Calculated properties

Cu21Si2Ge in Immm, No. 71
functional: r2SCAN+rVV10
density of states N(E) averaged over approximately EF ± 0.4 eV: 0.268 states/eV per atom
ΔE_mix vs. Fm-3m Cu7Si and Fm-3m Cu7Ge: -0.700 meV per atom

Hf4NiAl in P4/mcc, No. 124
functional: PET-OMat-S (machine-learned potential)
modulus of rigidity (Hill average): 27.65 GPa
VRH-averaged elastic modulus E: 76.66 GPa
second-order elastic constant C11: 153.6 GPa
second-order elastic constant C12: 108.2 GPa
second-order elastic constant C13: 81.88 GPa
second-order elastic constant C33: 159.7 GPa

VRh in Cmmm
functional: r2SCAN
formation energy from the elements: -0.44 eV atom⁻¹

Bi3TeSe3 in P21/m, No. 11
functional: r2SCAN
formation energy from the elements: -0.27 eV atom⁻¹

Y3Ag2Al7 in R-3m, No. 166
functional: MACE-MPA-0 (machine-learned potential)
modulus of rigidity (Hill average): 47.45 GPa
VRH-averaged elastic modulus E: 119.5 GPa
second-order elastic constant C11: 146.8 GPa
second-order elastic constant C12: 47.91 GPa
second-order elastic constant C13: 50.22 GPa
second-order elastic constant C33: 154.5 GPa

Rb2CoNi2S4 in Fmmm, No. 69, point defect Ni_Co⁰, 36-atom cell
functional: r2SCAN
average outward movement of the atoms coordinating the defect site: -0.008 Å
maximum host-atom displacement Δr_max: 0.016 Å

Sr2Ga3 in C2/c, No. 15, point defect Al_Ga (site 3 of 3), 1 in 18
functional: LDA
remark: doubtful: it includes the strain energy of another functional's geometry
substitution energy E_sub: 0.53 eV

Ag4Cu3 (100) surface in I4mm, No. 107, 4.2 Å film
functional: r2SCAN+SOC
density of states N(E) averaged over approximately EF ± 0.2 eV: 0.276 states/eV per atom

RhAu2Zn3 in P4/mmm, No. 123
functional: PBEsol
second-order elastic constant C33: 173.3 GPa
second-order elastic constant C44: 63.16 GPa
νH: 0.375
longitudinal wave velocity of the polycrystalline aggregate: 4.022 km/s
aggregate shear-wave velocity VS: 1.797 km/s
θD from elastic constants: 247.1 K

CaZn2Al2, (100) thin film, about 8 Å thick
functional: r2SCAN
remark: doubtful
E_vac − EF: 3.97 eV

ZrTa2Pt2Se10 in P3m1, No. 156, point defect V_Ta⁰ (site 2 of 2), 45-atom cell
functional: r2SCAN+D3(BJ)
average outward movement of the atoms coordinating the defect site: -0.037 Å
maximum host-atom displacement Δr_max: 0.299 Å

Mn2CoZn in P4mm, No. 99
functional: PBEsol
remark: doubtful
cell volume per atom: 11.4 Å3/atom

Y2Sc2Sb3Te in Cmmm, No. 65
functional: PET-OMat-S (machine-learned potential)
modulus of rigidity (Hill average): 32.70 GPa
VRH-averaged elastic modulus E: 83.01 GPa
highest Γ-point phonon frequency of the simulation cell: 190.7 1/cm
ΔE_mix vs. Cmmm Sc4Sb3Te and Cmmm Y4Sb3Te: 31.08 meV per atom
νH: 0.269
longitudinal wave velocity of the polycrystalline aggregate: 4.275 km/s

ordered Zr3In0.75Ga0.25 in P4/mmm, No. 123, point defect Zr_In⁰ (site 1 of 2), 32-atom cell, from the pure elements
functional: r2SCAN
formation energy: 1.84 eV

CaZnAs (110) surface in C2/m, No. 12, 11.6 Å film
functional: HISS
calculated minimum direct band gap: 0.819 eV

ZrTi3Ru2 in P4/mmm
functional: r2SCAN
a-axis lattice constant: 3.086 Å
lattice parameter c: 10.18 Å